Simulation summary

At the DFT (r2SCAN) level, Mg6B14O26(SO4) (space group #196) shows a compression modulus of 156 GPa.
At the r2SCAN, without spin-orbit coupling, over all directions level, BeSiB2N4 (space group #31) shows a CBM effective mass of 0.45 m0.
At the DFT (r2SCAN) level, ScMn2 (space group Cmcm) shows a maximum local magnetic moment of 3.37 μ_B, a J_s of 0.01 T and an absolute value of the spin polarization at E_F of 25 %.
According to DFT (r2SCAN), KNi16Be12HgSe4 (space group #123) has a density of 6.40 g/cm^3, an energy relative to competing phases of 43 meV/atom, an E_coh per atom of 4.31 eV per atom and a density of states at the Fermi level of 0.34 per eV per atom.